DFT results

When the (11-20) surface of SrPtSb in P-6m2 (11.3 Å film) is calculated with DFT (LDA), the work function is 4.0 eV.

When the (110) surface plane of C1b MnRhSb (film thickness 10.6 Å) is calculated with WC, the work function is 4.4 eV.

When the (11-20) surface plane of trigonal MnFe2Ni in P3m1, #156 (film thickness 3.7 Å) is calculated with HSE12s (remark: doubtful: the cells may differ in a second way, such as a distortion that only some of them made, so their differences needn't come from the stated change), the work function is 3.5 eV.

When the (100) surface plane of tetragonal Ca4Zn3In in I4/mmm, #139 (film thickness 13.0 Å) is calculated with N12, the work function is 2.9 eV.

We ran DFT (r2SCAN) on selenium on the tellurium site (site 3 of 6) in a sheet of SnSb3Te6 (1 in every 12 substituted) and found that its work function is 4.9 eV.

When a thin (110)-oriented layer of Nb2RuTe4 (ca. 11 Å thick, in the ordered crystal's own setting, outermost Te sites occupied by Se) is calculated with DFT-PBEsol, the work function is 4.7 eV.

We ran hybrid DFT (HSE06) on the (100) surface of VO in P4/nmm (9.8 Å film) (remark: doubtful) and found that its work function is 2.9 eV.

When the (100) surface plane of orthorhombic Sr2Cu2Zn in Immm, #71 (film thickness 4.2 Å) is calculated with DFT (LDA) (remark: doubtful), the work function is 2.7 eV.